Relaxed structures from a DFT study of CH3C(C)NC(CH2)NC(CH2)CH2 adsorbed on Al/Cu-terminated η2-CuAl(001) (axes b < c < a)

They can include metastable forms and reference structures, such as a clean host or a free molecule. Learned potentials proposed many of the starting structures, and made any amorphous part.

A slab (Al72C8Cu66H9N2), relaxed in rev-vdW-DF2 with the first 96 atoms held:
157
Lattice="12.7364 0 0 -3.9308 11.6078 0 0 0 30" pbc="T T F"
Al 2.988 1.012 6
Al 9.356 1.012 6
Cu 0.957 2.48 6.026
Cu 7.325 2.48 6.026
Al 1.677 4.881 6
Al 8.045 4.881 6
Cu -0.354 6.35 6.026
Cu 6.015 6.35 6.026
Al 0.367 8.75 6
Al 6.735 8.75 6
Cu -1.664 10.219 6.026
Cu 4.704 10.219 6.026
Al 0.236 0.08 6.053
Al 6.604 0.08 6.053
Al -1.074 3.949 6.053
Al 5.294 3.949 6.053
Al -2.385 7.819 6.053
Al 3.984 7.819 6.053
Cu 3.058 3.192 7.314
Cu 9.426 3.192 7.314
Cu 1.748 7.061 7.314
Cu 8.116 7.061 7.314
Cu 0.438 10.931 7.314
Cu 6.806 10.931 7.314
Cu 5.284 1.789 7.399
Cu 11.652 1.789 7.399
Cu 3.973 5.659 7.399
Cu 10.341 5.659 7.399
Cu 2.663 9.528 7.399
Cu 9.031 9.528 7.399
Al 0.909 2.464 8.638
Al 7.277 2.464 8.638
Al -0.401 6.334 8.638
Al 5.967 6.334 8.638
Al -1.711 10.203 8.638
Al 4.657 10.203 8.638
Al 3.487 1.181 8.86
Al 9.855 1.181 8.86
Al 2.177 5.05 8.86
Al 8.545 5.05 8.86
Al 0.866 8.919 8.86
Al 7.235 8.919 8.86
Al 4.754 3.767 9.083
Al 11.123 3.767 9.083
Al 3.444 7.636 9.083
Al 9.812 7.636 9.083
Al 2.134 11.505 9.083
Al 8.502 11.505 9.083
Cu 1.69 0.572 10.321
Cu 8.059 0.572 10.321
Cu 0.38 4.442 10.321
Cu 6.748 4.442 10.321
Cu -0.93 8.311 10.321
Cu 5.438 8.311 10.321
Cu 2.605 3.039 10.406
Cu 8.974 3.039 10.406
Cu 1.295 6.908 10.406
Cu 7.663 6.908 10.406
Cu -0.015 10.777 10.406
Cu 6.353 10.777 10.406
Al 3.986 1.35 11.72
Al 10.354 1.35 11.72
Al 0.37 2.282 11.668
Al 6.738 2.282 11.668
Cu 4.707 3.75 11.694
Cu 11.075 3.75 11.694
Al 2.676 5.219 11.72
Al 9.044 5.219 11.72
Al -0.941 6.151 11.668
Al 5.427 6.151 11.668
Cu 3.397 7.62 11.694
Cu 9.765 7.62 11.694
Al 1.366 9.088 11.72
Al 7.734 9.088 11.72
Al -2.251 10.02 11.668
Al 4.117 10.02 11.668
Cu 2.086 11.489 11.694
Cu 8.455 11.489 11.694
Cu 1.75 0.593 12.982
Cu 8.119 0.593 12.982
Cu 0.44 4.462 12.982
Cu 6.808 4.462 12.982
Cu -0.87 8.331 12.982
Cu 5.498 8.331 12.982
Cu 2.666 3.059 13.067
Cu 9.034 3.059 13.067
Cu 1.355 6.928 13.067
Cu 7.723 6.928 13.067
Cu 0.045 10.798 13.067
Cu 6.413 10.798 13.067
Al 4.659 3.734 14.305
Al 11.028 3.734 14.305
Al 3.349 7.604 14.305
Al 9.717 7.604 14.305
Al 2.039 11.473 14.305
Al 8.407 11.473 14.305
Al 0.845 2.477 14.527
Al -0.472 6.285 14.523
Al 4.615 10.169 14.54
Al 7.264 2.492 14.6
Al 5.872 6.29 14.556
Al -1.701 10.195 14.596
Al 0.834 8.874 14.731
Al 3.437 1.182 14.772
Al 9.842 1.158 14.78
Al 2.125 5.046 14.804
Al 8.461 5.068 14.778
Al 7.148 8.857 14.75
Cu 7.698 0.44 16.044
Cu 9.141 9.523 15.982
Cu 2.807 9.597 15.989
Cu 1.246 0.438 16.085
Cu 5.459 1.837 16.052
Cu 11.846 1.856 16.054
Cu 10.485 5.689 16.06
Cu -1.416 8.111 16.109
Cu 6.263 4.249 16.224
Cu -0.067 4.313 16.205
Cu 4.098 5.798 16.175
Cu 4.958 8.188 16.154
Al 10.297 3.474 17.089
Al 7.76 11.216 17.077
Al 3.99 3.479 17.154
Al 0.153 6.576 17.25
Al 9.054 7.332 17.166
Cu 0.626 9.005 17.179
Cu 3.393 0.987 17.303
Cu 9.789 1.11 17.318
Al 1.376 2.598 17.313
Cu 8.358 4.921 17.302
Cu 2.061 5.054 17.338
Al 6.378 6.478 17.315
Cu 7.078 8.848 17.259
Al 1.688 11.378 17.359
Al -1.806 10.196 17.45
Al 5.064 10.31 17.464
Al 7.54 2.463 17.639
Al 2.822 7.662 17.611
C -0.146 10.708 18.253
N 1.963 10.753 19.225
N 4.28 10.751 19.211
C 0.65 10.269 19.318
C 3.099 10.063 19.424
C 8.416 0.511 19.476
C 9.778 0.889 19.486
C 3.174 8.617 19.549
C 7.412 1.582 19.562
H 10.509 0.118 19.733
H 6.389 1.275 19.787
H 10.014 1.885 19.863
H 4.139 8.272 19.936
H 2.337 8.171 20.096
H 7.747 2.376 20.245
H -0.603 8.826 20.316
C 0.138 9.6 20.563
H 0.935 9.159 21.175
H -0.371 10.361 21.178

A slab (Al72C8Cu66H9N2), relaxed in rev-vdW-DF2 with the first 96 atoms held:
157
Lattice="12.7364 0 0 -3.9308 11.6078 0 0 0 30" pbc="T T F"
Al 2.988 1.012 6
Al 9.356 1.012 6
Cu 0.957 2.48 6.026
Cu 7.325 2.48 6.026
Al 1.677 4.881 6
Al 8.045 4.881 6
Cu -0.354 6.35 6.026
Cu 6.015 6.35 6.026
Al 0.367 8.75 6
Al 6.735 8.75 6
Cu -1.664 10.219 6.026
Cu 4.704 10.219 6.026
Al 0.236 0.08 6.053
Al 6.604 0.08 6.053
Al -1.074 3.949 6.053
Al 5.294 3.949 6.053
Al -2.385 7.819 6.053
Al 3.984 7.819 6.053
Cu 3.058 3.192 7.314
Cu 9.426 3.192 7.314
Cu 1.748 7.061 7.314
Cu 8.116 7.061 7.314
Cu 0.438 10.931 7.314
Cu 6.806 10.931 7.314
Cu 5.284 1.789 7.399
Cu 11.652 1.789 7.399
Cu 3.973 5.659 7.399
Cu 10.341 5.659 7.399
Cu 2.663 9.528 7.399
Cu 9.031 9.528 7.399
Al 0.909 2.464 8.638
Al 7.277 2.464 8.638
Al -0.401 6.334 8.638
Al 5.967 6.334 8.638
Al -1.711 10.203 8.638
Al 4.657 10.203 8.638
Al 3.487 1.181 8.86
Al 9.855 1.181 8.86
Al 2.177 5.05 8.86
Al 8.545 5.05 8.86
Al 0.866 8.919 8.86
Al 7.235 8.919 8.86
Al 4.754 3.767 9.083
Al 11.123 3.767 9.083
Al 3.444 7.636 9.083
Al 9.812 7.636 9.083
Al 2.134 11.505 9.083
Al 8.502 11.505 9.083
Cu 1.69 0.572 10.321
Cu 8.059 0.572 10.321
Cu 0.38 4.442 10.321
Cu 6.748 4.442 10.321
Cu -0.93 8.311 10.321
Cu 5.438 8.311 10.321
Cu 2.605 3.039 10.406
Cu 8.974 3.039 10.406
Cu 1.295 6.908 10.406
Cu 7.663 6.908 10.406
Cu -0.015 10.777 10.406
Cu 6.353 10.777 10.406
Al 3.986 1.35 11.72
Al 10.354 1.35 11.72
Al 0.37 2.282 11.668
Al 6.738 2.282 11.668
Cu 4.707 3.75 11.694
Cu 11.075 3.75 11.694
Al 2.676 5.219 11.72
Al 9.044 5.219 11.72
Al -0.941 6.151 11.668
Al 5.427 6.151 11.668
Cu 3.397 7.62 11.694
Cu 9.765 7.62 11.694
Al 1.366 9.088 11.72
Al 7.734 9.088 11.72
Al -2.251 10.02 11.668
Al 4.117 10.02 11.668
Cu 2.086 11.489 11.694
Cu 8.455 11.489 11.694
Cu 1.75 0.593 12.982
Cu 8.119 0.593 12.982
Cu 0.44 4.462 12.982
Cu 6.808 4.462 12.982
Cu -0.87 8.331 12.982
Cu 5.498 8.331 12.982
Cu 2.666 3.059 13.067
Cu 9.034 3.059 13.067
Cu 1.355 6.928 13.067
Cu 7.723 6.928 13.067
Cu 0.045 10.798 13.067
Cu 6.413 10.798 13.067
Al 4.659 3.734 14.305
Al 11.028 3.734 14.305
Al 3.349 7.604 14.305
Al 9.717 7.604 14.305
Al 2.039 11.473 14.305
Al 8.407 11.473 14.305
Al 7.229 2.42 14.547
Al -0.481 6.318 14.517
Al -1.759 10.173 14.533
Al 0.902 2.468 14.607
Al 5.949 6.326 14.564
Al 4.629 10.206 14.62
Al 2.128 5.064 14.717
Al 7.23 8.925 14.667
Al 3.442 1.146 14.805
Al 9.766 1.174 14.789
Al 8.519 5.016 14.755
Al 0.823 8.888 14.759
Cu 4.112 5.759 15.995
Cu 5.017 8.13 16.046
Cu 1.239 0.425 16.137
Cu 11.775 1.803 16.09
Cu 5.455 1.878 16.082
Cu -0.118 4.273 16.114
Cu 6.358 4.349 16.089
Cu 10.502 5.696 16.079
Cu 2.828 9.525 16.108
Cu 9.217 9.58 16.054
Cu -1.398 8.148 16.154
Cu 7.579 0.337 16.251
Cu 7.122 8.8 17.104
Al 7.687 11.178 17.131
Al 1.347 11.276 17.149
Al 10.334 3.47 17.156
Cu 2.044 4.876 17.161
Al 0.11 6.472 17.231
Al 9.054 7.348 17.166
Cu 0.694 8.886 17.244
Cu 9.657 1.018 17.314
Cu 3.331 1.326 17.347
Al 7.676 2.583 17.328
Cu 8.385 4.99 17.296
Al -1.281 10.408 17.31
Al 4.388 3.749 17.404
Al 2.756 7.361 17.433
Al 0.988 2.499 17.481
Al 6.303 6.482 17.588
Al 4.981 10.103 17.619
C 2.626 3.118 18.299
N 4.378 4.347 19.241
N 5.386 6.575 19.301
C 3.151 3.798 19.451
C 3.13 7.441 19.542
C 4.538 7.649 19.483
C 5.027 9.035 19.456
H 6.089 9.098 19.731
H 2.771 6.456 19.847
H 2.522 8.264 19.934
C 5.026 5.345 19.992
H 4.425 9.654 20.14
H 1.328 3.971 20.56
C 2.409 3.922 20.748
H 2.735 4.79 21.338
C 5.385 5.194 21.278
H 2.599 3.021 21.355
H 5.186 4.262 21.805
H 5.897 5.996 21.805

A slab (Al72C8Cu66H9N2), relaxed in rev-vdW-DF2 with the first 96 atoms held:
157
Lattice="12.7364 0 0 -3.9308 11.6078 0 0 0 30" pbc="T T F"
Al 2.988 1.012 6
Al 9.356 1.012 6
Cu 0.957 2.48 6.026
Cu 7.325 2.48 6.026
Al 1.677 4.881 6
Al 8.045 4.881 6
Cu -0.354 6.35 6.026
Cu 6.015 6.35 6.026
Al 0.367 8.75 6
Al 6.735 8.75 6
Cu -1.664 10.219 6.026
Cu 4.704 10.219 6.026
Al 0.236 0.08 6.053
Al 6.604 0.08 6.053
Al -1.074 3.949 6.053
Al 5.294 3.949 6.053
Al -2.385 7.819 6.053
Al 3.984 7.819 6.053
Cu 3.058 3.192 7.314
Cu 9.426 3.192 7.314
Cu 1.748 7.061 7.314
Cu 8.116 7.061 7.314
Cu 0.438 10.931 7.314
Cu 6.806 10.931 7.314
Cu 5.284 1.789 7.399
Cu 11.652 1.789 7.399
Cu 3.973 5.659 7.399
Cu 10.341 5.659 7.399
Cu 2.663 9.528 7.399
Cu 9.031 9.528 7.399
Al 0.909 2.464 8.638
Al 7.277 2.464 8.638
Al -0.401 6.334 8.638
Al 5.967 6.334 8.638
Al -1.711 10.203 8.638
Al 4.657 10.203 8.638
Al 3.487 1.181 8.86
Al 9.855 1.181 8.86
Al 2.177 5.05 8.86
Al 8.545 5.05 8.86
Al 0.866 8.919 8.86
Al 7.235 8.919 8.86
Al 4.754 3.767 9.083
Al 11.123 3.767 9.083
Al 3.444 7.636 9.083
Al 9.812 7.636 9.083
Al 2.134 11.505 9.083
Al 8.502 11.505 9.083
Cu 1.69 0.572 10.321
Cu 8.059 0.572 10.321
Cu 0.38 4.442 10.321
Cu 6.748 4.442 10.321
Cu -0.93 8.311 10.321
Cu 5.438 8.311 10.321
Cu 2.605 3.039 10.406
Cu 8.974 3.039 10.406
Cu 1.295 6.908 10.406
Cu 7.663 6.908 10.406
Cu -0.015 10.777 10.406
Cu 6.353 10.777 10.406
Al 3.986 1.35 11.72
Al 10.354 1.35 11.72
Al 0.37 2.282 11.668
Al 6.738 2.282 11.668
Cu 4.707 3.75 11.694
Cu 11.075 3.75 11.694
Al 2.676 5.219 11.72
Al 9.044 5.219 11.72
Al -0.941 6.151 11.668
Al 5.427 6.151 11.668
Cu 3.397 7.62 11.694
Cu 9.765 7.62 11.694
Al 1.366 9.088 11.72
Al 7.734 9.088 11.72
Al -2.251 10.02 11.668
Al 4.117 10.02 11.668
Cu 2.086 11.489 11.694
Cu 8.455 11.489 11.694
Cu 1.75 0.593 12.982
Cu 8.119 0.593 12.982
Cu 0.44 4.462 12.982
Cu 6.808 4.462 12.982
Cu -0.87 8.331 12.982
Cu 5.498 8.331 12.982
Cu 2.666 3.059 13.067
Cu 9.034 3.059 13.067
Cu 1.355 6.928 13.067
Cu 7.723 6.928 13.067
Cu 0.045 10.798 13.067
Cu 6.413 10.798 13.067
Al 4.659 3.734 14.305
Al 11.028 3.734 14.305
Al 3.349 7.604 14.305
Al 9.717 7.604 14.305
Al 2.039 11.473 14.305
Al 8.407 11.473 14.305
Al 5.917 6.326 14.545
Al 4.574 10.15 14.51
Al 0.89 2.449 14.563
Al 7.286 2.459 14.601
Al -0.466 6.33 14.554
Al -1.73 10.201 14.646
Al 9.83 1.141 14.692
Al 3.451 1.169 14.685
Al 2.141 5.058 14.74
Al 8.497 5.047 14.811
Al 0.808 8.874 14.774
Al 7.166 8.916 14.781
Cu 5.412 1.84 16.031
Cu 11.802 1.836 15.955
Cu 7.54 0.375 16.101
Cu 1.202 0.451 16.121
Cu -0.005 4.276 16.114
Cu 6.313 4.293 16.142
Cu 4.146 5.72 16.067
Cu 10.536 5.674 16.104
Cu 2.794 9.581 16.076
Cu 9.141 9.634 16.098
Cu 4.978 8.141 16.177
Cu -1.445 8.197 16.229
Cu 3.304 1.134 17.135
Cu 9.618 1.199 17.102
Al 3.97 3.51 17.143
Al 2.659 7.399 17.144
Cu 2.038 5.03 17.249
Al 9.068 7.337 17.159
Al 5.137 10.378 17.22
Al 1.285 11.234 17.151
Al 6.462 6.428 17.329
Al -0.004 6.479 17.33
Cu 0.637 8.9 17.294
Cu 7.101 8.855 17.299
Cu 8.542 4.793 17.368
Al 7.737 11.365 17.424
Al 7.307 2.471 17.463
Al 1.303 2.593 17.532
Al 10.839 3.55 17.523
Al -1.56 10.392 17.679
C 9.017 2.851 18.294
N 12.133 0.334 19.222
C 9.831 2.132 19.204
N 11.189 2.508 19.184
C -0.472 1.676 19.418
C 0.785 2.36 19.564
C -2.259 10.723 19.593
C 9.006 10.868 19.78
H 2.246 0.011 19.874
H 1.611 1.776 19.973
H 0.711 3.359 20.006
H 8.306 0.906 20.107
H -1.896 9.893 20.22
C 9.319 1.269 20.326
C 8.269 9.852 20.293
H 7.183 9.914 20.358
H 9.986 0.421 20.527
H 8.751 8.953 20.681
H 9.273 1.887 21.24

A slab (Al72C8Cu66H9N2), relaxed in rev-vdW-DF2 with the first 96 atoms held:
157
Lattice="12.7364 0 0 -3.9308 11.6078 0 0 0 30" pbc="T T F"
Al 2.988 1.012 6
Al 9.356 1.012 6
Cu 0.957 2.48 6.026
Cu 7.325 2.48 6.026
Al 1.677 4.881 6
Al 8.045 4.881 6
Cu -0.354 6.35 6.026
Cu 6.015 6.35 6.026
Al 0.367 8.75 6
Al 6.735 8.75 6
Cu -1.664 10.219 6.026
Cu 4.704 10.219 6.026
Al 0.236 0.08 6.053
Al 6.604 0.08 6.053
Al -1.074 3.949 6.053
Al 5.294 3.949 6.053
Al -2.385 7.819 6.053
Al 3.984 7.819 6.053
Cu 3.058 3.192 7.314
Cu 9.426 3.192 7.314
Cu 1.748 7.061 7.314
Cu 8.116 7.061 7.314
Cu 0.438 10.931 7.314
Cu 6.806 10.931 7.314
Cu 5.284 1.789 7.399
Cu 11.652 1.789 7.399
Cu 3.973 5.659 7.399
Cu 10.341 5.659 7.399
Cu 2.663 9.528 7.399
Cu 9.031 9.528 7.399
Al 0.909 2.464 8.638
Al 7.277 2.464 8.638
Al -0.401 6.334 8.638
Al 5.967 6.334 8.638
Al -1.711 10.203 8.638
Al 4.657 10.203 8.638
Al 3.487 1.181 8.86
Al 9.855 1.181 8.86
Al 2.177 5.05 8.86
Al 8.545 5.05 8.86
Al 0.866 8.919 8.86
Al 7.235 8.919 8.86
Al 4.754 3.767 9.083
Al 11.123 3.767 9.083
Al 3.444 7.636 9.083
Al 9.812 7.636 9.083
Al 2.134 11.505 9.083
Al 8.502 11.505 9.083
Cu 1.69 0.572 10.321
Cu 8.059 0.572 10.321
Cu 0.38 4.442 10.321
Cu 6.748 4.442 10.321
Cu -0.93 8.311 10.321
Cu 5.438 8.311 10.321
Cu 2.605 3.039 10.406
Cu 8.974 3.039 10.406
Cu 1.295 6.908 10.406
Cu 7.663 6.908 10.406
Cu -0.015 10.777 10.406
Cu 6.353 10.777 10.406
Al 3.986 1.35 11.72
Al 10.354 1.35 11.72
Al 0.37 2.282 11.668
Al 6.738 2.282 11.668
Cu 4.707 3.75 11.694
Cu 11.075 3.75 11.694
Al 2.676 5.219 11.72
Al 9.044 5.219 11.72
Al -0.941 6.151 11.668
Al 5.427 6.151 11.668
Cu 3.397 7.62 11.694
Cu 9.765 7.62 11.694
Al 1.366 9.088 11.72
Al 7.734 9.088 11.72
Al -2.251 10.02 11.668
Al 4.117 10.02 11.668
Cu 2.086 11.489 11.694
Cu 8.455 11.489 11.694
Cu 1.75 0.593 12.982
Cu 8.119 0.593 12.982
Cu 0.44 4.462 12.982
Cu 6.808 4.462 12.982
Cu -0.87 8.331 12.982
Cu 5.498 8.331 12.982
Cu 2.666 3.059 13.067
Cu 9.034 3.059 13.067
Cu 1.355 6.928 13.067
Cu 7.723 6.928 13.067
Cu 0.045 10.798 13.067
Cu 6.413 10.798 13.067
Al 4.659 3.734 14.305
Al 11.028 3.734 14.305
Al 3.349 7.604 14.305
Al 9.717 7.604 14.305
Al 2.039 11.473 14.305
Al 8.407 11.473 14.305
Al 0.831 2.439 14.539
Al -0.475 6.314 14.531
Al 7.291 2.465 14.609
Al 5.933 6.3 14.552
Al -1.776 10.172 14.56
Al 4.612 10.211 14.56
Al 8.516 5.06 14.728
Al 3.401 1.172 14.759
Al 9.817 1.158 14.751
Al 2.112 5.024 14.758
Al 7.183 8.897 14.842
Al 0.767 8.868 14.878
Cu 5.413 1.86 15.98
Cu 4.12 5.718 16.023
Cu 5.037 8.145 16.042
Cu 2.823 9.502 15.985
Cu 7.593 0.427 16.105
Cu 11.784 1.844 16.092
Cu 6.294 4.281 16.104
Cu 10.504 5.736 16.068
Cu 9.184 9.568 16.113
Cu 1.211 0.41 16.188
Cu -0.083 4.293 16.172
Cu -1.371 8.154 16.245
Al 1.38 11.25 17.02
Al 4.027 3.512 17.136
Al 10.308 3.513 17.13
Al 8.969 7.363 17.15
Al 7.693 11.217 17.134
Cu 8.388 5.007 17.231
Al 0.172 6.53 17.238
Cu 3.347 1.128 17.278
Cu 9.677 1.074 17.292
Al 1.351 2.62 17.299
Cu 2.066 5.005 17.273
Al -1.257 10.344 17.332
Al 4.973 10.273 17.421
Al 6.266 6.363 17.47
Al 2.959 7.369 17.517
Cu 0.862 8.899 17.549
Cu 7.008 8.867 17.508
Al 7.541 2.772 17.587
C 7.891 1.004 18.255
N 3.887 10.372 19.029
C 7.44 0.098 19.194
N 3.799 8.031 19.167
C 5.512 6.38 19.377
C 3.177 9.276 19.392
H 4.691 5.667 19.507
C 5.118 7.776 19.482
C 6.157 8.739 19.655
C 1.792 9.225 19.657
H 1.271 10.14 19.927
H 6.379 6.133 20.003
H 5.909 9.757 19.951
H 7.058 8.349 20.137
H 5.601 0.724 20.169
H 1.43 8.322 20.151
C 6.663 0.538 20.411
H 7.076 1.49 20.771
H 2.777 11.402 21.218
